Simulation summary

Compound & Symmetry & Case & Method & Remark & Result \\
\hline
aqueous conversion of [Sc(C6H5O7)(OH)(H2O)3]⁻ (capped trigonal prismatic, singlet, ligand bound by 1 alcohol OH and 2 carboxyl O, protonated at coordinated alcohol O) to [Sc(C6H5O7)(OH)(H2O)3]⁻ (capped octahedral, singlet, ligand bound by 1 alcohol OH and 2 carboxyl O, protonated at coordinated alcohol O) & - & ligand, in any protonation state: citrate & ωB97M-V/SMD//B3LYP-D4 with 12 explicit outer waters and a learned potential's vibrations & not checked against measurements; unsure by about 10 kJ/mol & standard Gibbs energy change at 25 °C 5.0 kJ/mol \\
Ti_Si at the CoSi$_2$(111)/3C-SiC(111) coincidence interface with Si termination on both sides & - & A = 1.10 nm² per solute, coincidence lattice of 9:13 surface meshes, azimuthal rotation 13.9°, SiC strained by 1.5% and 1.5% & PBEsol & the same calculation in r2SCAN missed its lab check; an idealized interface, with no sites tried inside the SiC & Rice-Wang change in the work of separation per solute atom (negative if embrittling) (solute on the CoSi2 fracture surface) 0.20 eV \\
decomposition of surface-bound MoO$_2$I$_2$ to surface-bound MoO$_2$I and I on Mo(321) with 5.4 coadsorbed Al atoms per nm² & - & in-plane cell area 1.11 nm² & rev-vdW-DF2 & this method missed its lab check on clean surfaces' barriers & energy of the transition state relative to the gas-phase reactant -5.61 eV; energy of the transition state less that on the clean surface, both relative to the gas 1.27 eV \\
3C-SiC & - & Co on the Si site, 3C polytype, charge 0, spin 1/2, about Cs symmetry, nucleus: C with 3 Si at 1.87 to 1.90 Å and 1 Co at 1.93 Å, 1.93 Å from the atom with the most spin, mean of 2 alike & DD-PBE0 on HSE06 geometries & - & isotropic ¹³C hyperfine coupling a -23.8 MHz; axial ¹³C hyperfine coupling b (A∥ = a + 2b) -8.06 MHz; net spin on the atom (in its Voronoi cell) -0.074 electrons \\
*Nb(CH$_3$)$_3$Cl$_2$ decomposition to *Nb(CH$_3$)$_2$Cl$_2$ + *CH$_3$ over the Si-terminated (10-12) facet of NbSi$_2$ already covered by 9.8 H adatoms per nm² & - & in-plane cell area 1.53 nm² & RPBE//rev-vdW-DF2 & the layer rearranges into a higher form than its reference, and a lower one may exist & energy of the transition state relative to the gas-phase reactant 1.31 eV; energy of the transition state less that on the clean surface, both relative to the gas 0.75 eV \\
alpha-quartz SiO$_2$ & #154 & Hg on the Si site, charge -1, spin 1/2, about C2 symmetry, nucleus: O with 1 Si at 1.58 Å and 1 Hg at 2.20 Å, 2.2 Å from the atom with the most spin, mean of 2 alike & HSE06 & - & principal ¹⁷O hyperfine value (smallest in size) 9.80 MHz; principal ¹⁷O hyperfine value (middle in size) 10.5 MHz; principal ¹⁷O hyperfine value (largest in size) -103 MHz; core-polarization part of the isotropic ¹⁷O hyperfine coupling 31.7 MHz \\
H migration along the Ti-terminated Ir(111)/TiN(111) coincidence interface & - & 16:13 supercell match, relative rotation 13.9°, with the strain (0.8% and 0.8%) applied to TiN & RPBE & the same calculation in r2SCAN missed its lab check; an idealized interface & energy of the substitutional H above the most stable state of H there 0.89 eV; energy of the interstitial H above the most stable state of H there 0.00 eV \\
2H-MoSe2 (P63/mmc) with F on 6.25% of the Se sites (2.0×10²¹ cm⁻³) & - & bulk layered crystal, periodic array of neutral dopants, at the undoped r2SCAN+rVV10 lattice, site symmetry m & r²SCAN+rVV10 & not checked against measurements; another form is close in energy, and other methods may prefer it & mean linear lattice strain if the cell were freed -0.358 %; lattice strain along c if the cell were freed -0.204 %; lattice strain perpendicular to c if the cell were freed -0.435 %; linear lattice strain per dopant density -1.78 Å³; calculated change in the band gap from the dopants' lattice strain alone -0.003 eV \\
α-quartz GeO$_2$ & - & Hf on the Ge site, charge +1, spin 1/2, about C1 symmetry, nucleus: Ge with 4 O at 1.72 to 1.74 Å, 4.33 Å from the atom with the most spin & DD-PBE0 on HSE06 geometries & the isotropic part lacks core polarization & isotropic ⁷³Ge hyperfine coupling a 1.07 MHz; axial ⁷³Ge hyperfine coupling b (A∥ = a + 2b) -0.03 MHz \\
alpha-Al$_2$O$_3$ & - & pair made of Ge on the Al site and Zr on the Al site, charge -2, atom: Zr with 6 O at 2.00 to 2.24 Å, part of the defect & r²SCAN ΔSCF & such values missed their lab check, which had only other elements; less sure, as charge may have moved towards the hole & core-level Zr 3d binding-energy shift (relative to Zr on Al's site at charge +1) -3.24 eV; final-state (screening) part of the Zr 3d shift (relative to Zr on Al's site at charge +1) -0.55 eV \\
the reaction Al(C2H5)(dmap)* → Al(C2H5)* + dmap* on Al-terminated NiAl(100) & - & dmap: 1-dimethylamino-2-propoxide & rev-vdW-DF2 & this method puts whole depositions too far uphill & reaction energy (each species adsorbed separately) -0.33 eV \\
an adatom of Nb on free-standing monolayer 2H-MoS2 & - & - & HSE06 & the same atoms are lower as another defect; not checked against measurements & formation energy when neutral (from bcc Nb) 4.04 eV \\
N diffusion along the Σ7 (321)[-111] symmetric tilt grain boundary in fcc Ir & - & - & RPBE & the same calculation in r2SCAN missed its lab check & migration barrier of the interstitial N (along [-111]) 0.90 eV; migration barrier of the interstitial N (along [1-45]) 1.11 eV \\
zinc-blende CdTe & #216 & Bi on the Cd site & r²SCAN+rVV10 with HSE06 band edges + a polaron self-interaction correction & such peaks were too low in GaN & emission peak if radiative (hole capture at charge 0) 0.81 eV \\
6-cation-layer (0001) free-standing slab of La$_2$O$_3$ in the hexagonal P-3m1 phase & - & orientation referred to a 3.9 × 3.9 × 6.1 Å cell, 2×2 in-plane repeat, clean slab, 2 Sr replacing La and 1 O vacancy per 53 Å² lateral cell, dopants in the central slab layers & one-shot HSE06 on r²SCAN+rVV10 orbitals and geometries & not checked against measurements; the k-mesh can miss a band edge & ionisation energy (face with the higher vacuum level) 6.40 eV; ionisation energy (face with the lower vacuum level) 6.19 eV; electron affinity (face with the higher vacuum level) 1.57 eV; electron affinity (face with the lower vacuum level) 1.36 eV; calculated band gap (counting any surface states) 4.84 eV \\
O$_2$ on pristine WC(0001) with an outermost W layer & - & adsorbed as the whole molecule, 1.14 per square nanometre & r²SCAN+rVV10 & at best metastable, as a reacted form is lower in r2SCAN+rVV10 & net Bader charge on the adsorbate -0.62 e; work function change on adsorption 0.36 eV; magnitude of the adsorbate's Hirshfeld spin moment 0.55 μB \\